First-principles data

Formula  System  Theory  Remark  Spacing between the facing atomic planes of layers 1 and 2 (from the bottom) [Å]  Spacing between the facing atomic planes of layers 2 and 3 (from the bottom) [Å]  Spacing between the facing atomic planes of layers 3 and 4 (from the bottom) [Å]
4-layer stack of BN in Ab Bc Ab Ba stacking  anion positions in capital letters, lowest atomic plane first  r2SCAN+rVV10  -  3.277  3.264  3.286
van der Waals stack of 4 WS2 monolayers arranged as AbA/BcB/CbC/BaB  anion positions in capital letters, lowest atomic plane first  rev-vdW-DF2  not checked against measurements  3.051  3.055  3.052